{"formula": "α-Al2O3", "sg": "R-3c", "case": "C on Al's site next to a vacancy of Al, charge 0, spin 1, about C1 symmetry, nucleus: Al with 6 O at 1.89 to 1.95 Å, part of the defect, 3.71 Å from the atom with the most spin", "xc": "HSE06", "remark": "the ground state is unsure; the isotropic part lacks core polarization", "isotropic component of the aluminum-27 hyperfine interaction [MHz]": -0.16, "²⁷Al dipolar hyperfine coupling b (A∥ = a_iso + 2b) [MHz]": 0.22}